Computed values

Crystal  Case  Theory  Remark  Result
H-covered Si(001)-2×1, strained by +3.0% in its plane  reaction GeH4(g) + H* → GeH3* + H2(g) (exchange with a surface group; the two bonds swap partners) at a surface Si atom, 2.51 nm² cell  transition-state theory on HSE06-D3(BJ)//r2SCAN+rVV10  not checked against measurements; a lower path may exist  lg(r/s⁻¹) per free surface site, gas → TS, 1 Torr, 400 °C -13.1; lg(r/s⁻¹) per free surface site, gas → TS, 1 Torr, 600 °C -9.1; lg(r/s⁻¹) per free surface site, gas → TS, 1 Torr, 800 °C -6.6; lg(r/s⁻¹) per free surface site, gas → TS, 1 Torr, 1000 °C -4.8; log10[k(400 °C)/s⁻¹], starting from the adsorbed state -6.1; log10[k(600 °C)/s⁻¹], starting from the adsorbed state -1.8
tetragonal α-cristobalite SiO2(101) slab covered by 2.4 OSi(CH3)3 and 2.4 OH per nm²  etch step (*O)Si(CH3)3 + HI(g) → (*O)SiI(CH3)2 + CH4(g) (HI replacing CH3), 1.63 nm² cell  transition-state theory on RPBE//r2SCAN+rVV10  r2SCAN+rVV10 missed its lab check on barriers  log10 of the pseudo-first-order rate constant in s⁻¹ per free site, from the gas at 1 Torr and 25 °C -29.7; log10 of the pseudo-first-order rate constant in s⁻¹ per free site, from the gas at 1 Torr and 250 °C -16.2; log10 of the pseudo-first-order rate constant in s⁻¹ per free site, from the gas at 1 Torr and 600 °C -9.0